DFT results

DFT-PBEsol run on Cu3Ni4Co3 [P3m1, no. 156], (0001)-plane biaxial strain: +1% finished: cell volume per atom = 11 A^3/atom